When B at the Σ3 (112)[1-10] symmetric tilt grain boundary in fcc Cu (1.6 solute atoms per nm²) is calculated with r2SCAN (remark: this method missed its lab check), the segregation energy from its most stable site in bulk Cu (negative if bound) (most stable site) is -1.09 eV.